Compound  System  Method  Remark  Lower end of the estimated range of log10 of the TiN(100) versus SiO₂ uptake-rate ratio at 150 °C  Lower end of the estimated range of log10 of the TiN(100) versus SiO₂ uptake-rate ratio at 250 °C  Lower end of the estimated range of log10 of the TiN(100) versus SiO₂ uptake-rate ratio at 350 °C  Upper limit of log10 of the uptake rate on TiN(100) over that on SiO₂ at 150 °C  Upper limit of log10 of the uptake rate on TiN(100) over that on SiO₂ at 250 °C  Upper limit of log10 of the uptake rate on TiN(100) over that on SiO₂ at 350 °C
bare TiN(100) versus amorphous SiO2 with 4.1 OH per nm²  initial uptake of tricarbonyl(trimethylenemethane)ruthenium after the inhibitor hexanethiol (100 Pa; a layer with a one-molecule gap in each cell wherever it stays), precursor at 10 Pa  transition-state theory on rev-vdW-DF2//r²SCAN+rVV10 (no better than guessing on published processes)  this method missed its lab check on sticking probabilities; first steps on ideal surfaces, not a film's selectivity; one patch of a glass that a learned potential made; the limits are for a further step that takes 1 s or no time; the reference surface relaxed to a lower form; the slab has a lower form; this approach missed its lab check on selectivity; uptake on TiN(100) is rough  -31.2  -25.6  -21.6  -23.4  -16.9  -12.3